{"formula": "oxygen vacancy (V_O) close to the interface between amorphous HfO2 and amorphous SiO2", "case": "interface 1, depth 0.3 Å into a-HfO2, CN(Hf) = 1, CN(Si) = 1", "xc": "r²SCAN", "remark": "one site in one model; a metastable level in HSE06; a lower structure may be missing; the same calculation in HSE06 missed its lab check", "(+2/+1) charge transition level above the a-HfO2 VBM [eV]": 3.11}
{"formula": "an O vacancy near the interface of amorphous HfO2 on amorphous Al2O3", "case": "0.5 Å into the amorphous HfO2 from interface 2, at a site bonded to 1 Al + 3 Hf", "xc": "HSE", "remark": "one site in one model; a metastable level; this method missed its lab check", "(+1/0) charge transition level above the a-HfO2 VBM [eV]": 3.37, "energy from the +1/0 transition level up to the amorphous HfO2 CBM [eV]": 2.19, "(+1/0) charge transition level above the a-Al2O3 VBM [eV]": 3.12, "energy from the +1/0 transition level up to the amorphous Al2O3 CBM [eV]": 2.31, "(0/-1) charge transition level above the a-HfO2 VBM [eV]": 4.82, "energy from the 0/-1 transition level up to the amorphous HfO2 CBM [eV]": 0.73}